Crystal  Symmetry  Functional  Remark  Result
Au2CuVTe4  P-42m  DFT-PBEsol  -  ΔH_f -0.2 eV/atom
Zr2Al  I4/mcm  HISS  -  D(E) averaged from about 0.2 eV below to about 0.2 eV above E_F 0.756 states/eV per atom
AuAgSb₄  P2/m  DFT-PBEsol  without LO-TO splitting  highest optical phonon frequency at Γ 135 cm-1
Sr2Cu  I4/mmm  DFT-PBEsol  -  elastic tensor component C44 11.69 GPa; direction-averaged Drude plasma frequency 4.050 eV; intraband plasma frequency ω_p (E ∥ ab) 3.935 eV; intraband plasma energy for polarisation parallel to the c axis 4.270 eV; direction-averaged resistivity scaling figure of merit (ρ_0λ) 14.96 10⁻¹⁶ Ω m²; (ρλ)_ab 14.89 10⁻¹⁶ Ω m²